{"compound": "Rb2SrZn2SeS3", "space_group": "Cm, monoclinic", "method": "MACE-MPA-0 (machine-learned potential)", "bulk modulus [GPa]": 25}
{"compound": "Heusler HfPd2Sn(110)", "system": "film 6.9 angstroms in thickness", "method": "r2SCAN+SOC", "remark": "doubtful: it includes the strain energy of another functional's geometry", "surface energy [J/m2]": 1.39}
{"compound": "ScPS4", "system": "neutral S vacancy (site 4 of 4) in a sheet, 36-atom cell, from the pure elements", "method": "BEEF-vdW", "remark": "doubtful: it includes the strain energy of another functional's geometry", "formation energy [eV]": 1.35}
{"compound": "intermetallic CrPt5", "space_group": "P-62m, hexagonal", "method": "PET-OMat-S (machine-learned potential)", "elastic constant C44 [GPa]": 34.40, "highest zone-centre vibration of the computed cell [cm⁻¹]": 174.7, "Poisson's ratio (Hill average)": 0.392, "longitudinal speed of sound in a polycrystal [km/s]": 3.916, "transverse speed of sound in a polycrystal [km/s]": 1.651, "elastic Debye temperature [K]": 224.4}
{"compound": "InMnI3 (indium manganese iodide)", "space_group": "C2/m, monoclinic", "system": "(001) slab, film 10.6 angstroms in thickness", "method": "HSE", "remark": "not the ground state", "largest spin moment on one atom [μB]": 4.464}
{"compound": "LaPtGa2Ge (lanthanum platinum gallium germanide)", "space_group": "Fmm2, orthorhombic", "method": "WC", "remark": "doubtful: it includes the strain energy of another functional's geometry", "energy of mixing from LaPtGa3 and LaPtGe3 in the I4mm structure [meV/atom]": -48.85}
{"compound": "Cu2ZnAl2", "space_group": "P2/c", "system": "Mg substituting for Zn, 1 in 6", "method": "r²SCAN", "density of states within about 0.4 eV of the Fermi level [states/eV per atom]": 0.228}
{"compound": "intermetallic ZrPd5Zn4(110)", "space_group": "P4/mmm, tetragonal", "system": "film 8.5 angstroms in thickness", "method": "GGA-PBEsol", "work function [eV]": 4.50}
{"compound": "ordered Ga0.2Al0.8P0.8As0.2(010)", "space_group": "Imm2, orthorhombic", "system": "film 9.7 angstroms in thickness", "method": "TPSS", "remark": "doubtful: it includes the strain energy of another functional's geometry", "surface energy [J/m2]": 0.89}
{"compound": "rhombohedral BiFeO3", "system": "Sr incorporated on the Bi sublattice, 1/8 substitution", "method": "MS-PBEl", "calculated gap between filled and empty levels [eV]": 0.804}
{"compound": "Co", "space_group": "P6/mmm", "system": "(10-11) surface, 9.8 Å film", "experiment": "Co (phase not stated): work function 5 eV (clean surface in vacuum)", "method": "DFT-LDA", "work function [eV]": 5.25}
{"compound": "Zr2O (zirconium oxide)", "space_group": "P-3m1, trigonal", "system": "(11-20) slab, film 8.2 angstroms in thickness", "method": "DFT-LDA", "calculated band gap [eV]": 0.00}
{"compound": "Y4N2STe2", "space_group": "C2/m", "system": "(110) surface, 11.1 Å film", "method": "r2SCAN+D3(BJ)", "calculated smallest direct gap [eV]": 1.917}
{"compound": "AcZnAsO", "space_group": "P4/nmm, tetragonal", "method": "rSCAN", "remark": "doubtful: it includes the strain energy of another functional's geometry", "formation energy [eV/atom]": -2.08}
{"compound": "SrPdZnGa2", "space_group": "I-4m2", "method": "r²SCAN", "lattice constant a [Å]": 4.428, "lattice constant c [Å]": 10.30}
{"compound": "MgC2", "space_group": "P42/mnm", "system": "Au substituting for Mg, 12.5% Au", "method": "GGA-PBEsol", "remark": "doubtful: the moment doesn't fit the electron count, so bands are partly filled on this k-mesh", "net spin moment of the cell [μB]": 0.653, "largest spin moment on one atom [μB]": 0.216}